First-principles data

* ordered W0.5Mo0.5Te2 in No. 187: GW (G0W0@PBE) computed band gap 1.1 eV